DFT results

With r2SCAN, we obtain for rock-salt lead selenide (remark: without LO-TO splitting) a highest-frequency Γ mode without LO–TO splitting of 28 cm^-1. Experimentally, it has a zone-centre TO phonon of 44 cm⁻¹ (300 K).